When the (-111) surface of Mg2V2O7 (P-1) is calculated with r²SCAN, the surface energy is 0.80 J/m².
We ran the study of adsorption in HSE06 (starting from r2SCAN's structures) on the (11-2) surface plane of monoclinic Y5Ru2O12 (C2/m) and found that its adsorption energy of OH by HSE06 is 0.78 eV.
We ran r2SCAN+rVV10 on the (102) surface of PbCu2S2 (Pnma) (remark: may be polar) and found that its surface energy is 0.59 J/m².
When the (11-1) surface plane of monoclinic Fe3Pt7 (C2/m) is calculated with r²SCAN, the work function is 5.24 eV.
We ran the study of a defect (r2SCAN+rVV10, along one configuration coordinate) on V on Se's site in Au2(SeO3)2(SeO4) (Cmc21) and found that its width of the defect's emission band at half its height, at 300 K is 0.39 eV and its defect's Huang-Rhys factor is 12.1.
When gamma-Li3PS4 is calculated with r²SCAN, the formation energy is -1.08 eV per atom.
When the (10-10) surface plane of hexagonal Zr2RuAl3 (P63/mmc) is calculated with r²SCAN, the surface energy is 1.74 J/m².
We ran HSE on monoclinic Zr2TiGeO8 (P2) and found that its theoretical least direct gap is 4.42 eV.
We ran r²SCAN on tetragonal Na2BeSnS4 (I-4) and found that its electronic permittivity by r2SCAN is 4.45.
We ran HSE on triclinic Sr12Co10O27 (P1) and found that its theoretical band gap is 1.91 eV.
When triclinic Sr7AgZr8(BO3)16 (P-1) is calculated with r2SCAN0, the formation energy is -3.12 eV per atom.
We ran r2SCAN+rVV10 on rhombohedral Sn5Te6 (R-3m) and found that its bulk modulus is 37 GPa.